Simulation summary

crystal  symmetry  method  remark  E − E(I-4 ordering) [meV/atom]
CdZnSiTe4  #40  DFT-PBE  doubtful: it includes the strain energy of another functional's geometry  7.655
Hg2GeSe4  #39  DFT (r2SCAN)  doubtful: it includes the strain energy of another functional's geometry  67.88
cadmium scandium sulfide CdSc2S4  #1  DFT (LDA)  -  10.95
MgGePb2N4  #42  DFT (r2SCAN)  doubtful: it includes the strain energy of another functional's geometry  58.81
SrCaZrTiO6  #85  WC  doubtful: it includes the strain energy of another functional's geometry  3.102
gold zinc tin selenide Au2ZnSnSe4  #121  DFT (LDA)  doubtful: it includes the strain energy of another functional's geometry  16.53
CdIn2Te4 (cadmium indium telluride)  #40  DFT (r2SCAN)  -  15.16
ZnIn2Se4 (zinc indium selenide)  #39  PBE+D3(BJ)  -  9.314
GaAl2BN4  #39  MS2  doubtful: it includes the strain energy of another functional's geometry  2.260
ZnGa2Se4 (zinc selenogallate)  #42  optB86b-vdW  doubtful: it includes the strain energy of another functional's geometry  6.141
silver gallium aluminum sulfide Ag2GaAlS4  #39  HSEsol  doubtful: it includes the strain energy of another functional's geometry  68.23
sodium lithium gallium telluride NaLiGa2Te4  #121  PET-MAD-S 1.6 (machine-learned potential)  -  34.44
mercury indium telluride HgIn2Te4  #42  revTPSS  doubtful: it includes the strain energy of another functional's geometry  0.932
silver indium gallium telluride Ag2InGaTe4  #40  r²SCAN+D4  doubtful: it includes the strain energy of another functional's geometry  57.26
copper indium gallium selenide Cu2InGaSe4  #42  DFT-PBE  -  1.141
indium gallium aluminum nitride In2GaAlN4  #39  GFN1-xTB (tight binding)  -  8.158
Cd2SnGeAs4  #39  DFT (LDA)  -  34.04
BaSrZrTiO6  #84  DFT-PBEsol  -  -0.256
ZnGa2Te4 (zinc gallium telluride)  #39  DFT-PBE  -  7.952
silver indium aluminum selenide Ag2InAlSe4  #42  DFT-PBEsol  -  18.12
ZnGa2S4 (zinc gallium sulfide)  #1  DFT (r2SCAN)  doubtful: it includes the strain energy of another functional's geometry  20.39
AgCuIn2Se4  Aem2  DFT-PBEsol  -  29.95
CdIn2Se4  Aem2  revPBE  doubtful: it includes the strain energy of another functional's geometry  11.45
Mg2SnSiN4  Aem2  DFT-PBEsol  -  41.09
mercury indium gallium telluride HgInGaTe4  #40  optB88-vdW  -  31.69
ZnAl2Se4 (zinc aluminum selenide)  #40  PET-OMAD-S (machine-learned potential)  -  18.25
In2YAlN4  Ama2  DFT (r2SCAN)  -  12.31
CdIn2S4 (cadmium thioindate)  #40  DFT-PBEsol  -  18.41
cadmium magnesium zinc telluride Cd2MgZnTe4  #42  PET-OMat-S (machine-learned potential)  -  0.939
BaSrTiSnO6  P42/mmc  MACE-MPA-0 (machine-learned potential)  doubtful: the cells may differ in a second way, such as a distortion that only some of them made, so their differences needn't come from the stated change  -2.419